Computed values

* Ni2CuAuTe8 in #12: mBEEF (remark: doubtful: it includes the strain energy of another functional's geometry) excess enthalpy over a mechanical mixture of P2/m NiAuTe4 and P2/m NiCuTe4 3.325 meV atom⁻¹